Simulation summary

Compound & Case & Functional & Remark & Result \\
\hline
a-In-Ga-O (cation ratio In:Ga = 3:1) & In atom (bonded to 5 O; to 6 O without the defect; 3.42 Å from the defect) at interstitial H (charge -1; as a hydroxyl; nearest metals Ga at 2.5 Å, In at 2.6 Å, In at 2.9 Å, Ga at 3.0 Å and In at 3.1 Å) & LAK on r2SCAN geometries & such values missed their lab check, which had only other elements; a learned potential made the glass; metals trap two of the electrons, and in HSE06 such forms are almost never as stable as charge +1 & quadrupole coupling C_Q of ¹¹⁵In -230 MHz \\
amorphous In-Ga-Zn oxide (In:Ga:Zn = 3:2:1) & In atom (bonded to 6 O at 2.03 to 2.38 Å), defect-free, quenched sample 2 & LAK on r2SCAN geometries & such values missed their lab check, which had only other elements; a learned potential made the glass; the sign means little, as η is near 1 & quadrupole coupling C_Q of ¹¹⁵In -278 MHz \\
a-In-Ga-O (cation ratio In:Ga = 1:1) & In atom (bonded to 7 O; 2.69 Å from the defect) at interstitial H (charge +1; as a hydroxyl; nearest metals In at 2.6 Å, In at 2.7 Å, In at 2.7 Å, In at 3.0 Å and Ga at 3.0 Å) & DFT (r2SCAN) & such values missed their lab check, which had only other elements; a learned potential made the glass; includes a lasting rearrangement of the glass & quadrupole coupling C_Q of ¹¹⁵In -198 MHz; field-gradient asymmetry η 0.71 \\
a-In-Zn-O (cation ratio In:Zn = 1:1) & In atom (bonded to 4 O at 2.04 to 2.21 Å), defect-free, quenched sample 1 & r2SCAN with semicore states & such values missed their lab check, which had only other elements; a learned potential made the glass & quadrupole coupling C_Q of ¹¹⁵In -333 MHz \\
amorphous In-Ga-Zn oxide (In:Ga:Zn = 1:2:1) & In atom (bonded to 5 O at 2.06 to 2.53 Å), defect-free, quenched sample 2 & LAK on r2SCAN geometries & such values missed their lab check, which had only other elements; a learned potential made the glass & quadrupole coupling C_Q of ¹¹⁵In -211 MHz \\
a-In-Zn-O (cation ratio In:Zn = 5:1) & In atom (with a share of the trapped electrons; neighbours O at 2.12, 2.16 and 2.23 Å; nearest metal In at 2.84 Å; 2.12 Å from the defect) at an O vacancy (charge 0; the missing O was bonded to 4 In; nearest metals In at 2.1 Å, In at 2.2 Å, In at 2.6 Å, In at 2.7 Å and Zn at 3.3 Å) & LAK on r2SCAN geometries & such values missed their lab check, which had only other elements; a learned potential made the glass; the structure isn't a minimum in HSE06; the sign means little, as η is near 1 & quadrupole coupling C_Q of ¹¹⁵In -184 MHz; field-gradient asymmetry η 0.88 \\
a-In-Zn-O (cation ratio In:Zn = 1:3) & In atom (bonded to 5 O; 2.20 Å from the defect) at an O vacancy (charge +2; the missing O was bonded to 2 In and 2 Zn; nearest metals In at 2.2 Å, Zn at 2.5 Å, Zn at 2.5 Å, In at 2.7 Å and In at 3.2 Å) & DFT (r2SCAN) & such values missed their lab check, which had only other elements; a learned potential made the glass & quadrupole coupling C_Q of ¹¹⁵In 262 MHz; field-gradient asymmetry η 0.67 \\
am-InGaZnO₄ & In atom (with a share of the trapped electrons; neighbours O at 2.11, 2.18, 2.49 and 2.52 Å; nearest metal Ga at 2.72 Å; 3.25 Å from the defect) at interstitial H (charge -1; as a hydroxyl; nearest metals Ga at 2.6 Å, Zn at 2.6 Å, Zn at 2.7 Å, In at 3.0 Å and Ga at 3.2 Å) & LAK on r2SCAN geometries & such values missed their lab check, which had only other elements; a learned potential made the glass; it may ionize in a larger cell; metals trap two of the electrons, and in HSE06 such forms are almost never as stable as charge +1; includes a lasting rearrangement of the glass & quadrupole coupling C_Q of ¹¹⁵In -385 MHz; field-gradient asymmetry η 0.70 \\